DFT results

Compound  Case  Theory  Remark  Result
Ga-Zn-O in the amorphous phase (Ga:Zn at. ratio 5:1)  O atom (bonded to 3 Ga at 1.87 to 1.94 Å), melt-quench model no. 4, without defects  HSE06 on r2SCAN geometries  such values missed their lab check; a learned potential made the glass  ¹⁷O quadrupole coupling constant (C_Q) 5.48 MHz
In-Ga-O in the amorphous phase (In:Ga at. ratio 1:1)  O atom (bonded to 3 In and 1 Ga; 3.67 Å from the defect) at an O vacancy holding one H (charge -1; as H on metal; the missing O was bonded to 3 In and 1 Ga; nearest metals Ga at 1.7 Å, In at 2.0 Å, In at 2.4 Å, In at 2.7 Å and In at 2.9 Å)  HSE06 on r2SCAN geometries  such values missed their lab check; a learned potential made the glass; the structure isn't a minimum in HSE06; it may ionize in a larger cell; metals trap two of the electrons, and in HSE06 such forms are almost never as stable as charge +1  ¹⁷O quadrupole coupling constant (C_Q) 4.22 MHz
In-Ga-O in the amorphous phase (In:Ga at. ratio 1:5)  O atom (bonded to 3 Ga; 3.02 Å from the defect) at an O vacancy holding one H (charge -1; as H on metal; the missing O was bonded to 3 Ga; nearest metals Ga at 1.9 Å, Ga at 2.1 Å, Ga at 2.2 Å, Ga at 3.2 Å and Ga at 3.3 Å)  LAK on r2SCAN geometries  such values missed their lab check; a learned potential made the glass; metals trap two of the electrons, and in HSE06 such forms are almost never as stable as charge +1  ¹⁷O quadrupole coupling constant (C_Q) 4.60 MHz
amorphous phase of In-Ga-Zn-O with 3:2:1 cation stoichiometry  O atom (bonded to 1 In, 1 Ga and 1 Zn; 2.43 Å from the defect) at an O vacancy holding one H (charge -1; as H on metal; the missing O was bonded to 2 In, 1 Ga and 1 Zn; nearest metals Zn at 1.8 Å, Ga at 2.0 Å, In at 2.2 Å, In at 2.6 Å and In at 3.3 Å)  HSE06 on r2SCAN geometries  such values missed their lab check; a learned potential made the glass; it may ionize in a larger cell; metals trap two of the electrons, and in HSE06 such forms are almost never as stable as charge +1; includes a lasting rearrangement of the glass  ¹⁷O quadrupole coupling constant (C_Q) 3.77 MHz
In-Ga-O in the amorphous phase (In:Ga at. ratio 2:1)  O atom (bonded to 2 In and 1 Ga; 3.78 Å from the defect) at an O vacancy holding one H (charge -1; as H on metal; the missing O was bonded to 4 In; nearest metals In at 2.1 Å, In at 2.2 Å, In at 2.3 Å, In at 2.4 Å and Ga at 2.7 Å)  HSE06 on r2SCAN geometries  such values missed their lab check; a learned potential made the glass; it may ionize in a larger cell; metals trap two of the electrons, and in HSE06 such forms are almost never as stable as charge +1  ¹⁷O quadrupole coupling constant (C_Q) 6.11 MHz
amorphous In-Ga-Zn oxide (In:Ga:Zn = 2:3:1)  O atom (bonded to 1 In and 2 Ga; 2.80 Å from the defect) at an O vacancy holding two H (charge 0; as two H on metals; the missing O was bonded to 2 In and 1 Ga; nearest metals Ga at 1.8 Å, In at 2.1 Å, In at 2.5 Å, Ga at 3.0 Å and Zn at 3.0 Å)  r²SCAN  such values missed their lab check; a learned potential made the glass  ¹⁷O quadrupole coupling constant (C_Q) 5.80 MHz; EFG asymmetry parameter η 0.18
In-Zn-O in the amorphous phase (In:Zn at. ratio 2:1)  O atom (bonded to 2 In and 2 Zn at 1.98 to 2.15 Å), melt-quench model no. 4, without defects  r²SCAN  such values missed their lab check; a learned potential made the glass  ¹⁷O quadrupole coupling constant (C_Q) -1.76 MHz; EFG asymmetry parameter η 0.09
amorphous In-Ga oxide (In:Ga = 1:2)  O atom (bonded to 3 Ga at 1.84 to 1.96 Å), defect-free, quenched sample 6  r²SCAN  such values missed their lab check; a learned potential made the glass  ¹⁷O quadrupole coupling constant (C_Q) 6.02 MHz; EFG asymmetry parameter η 0.31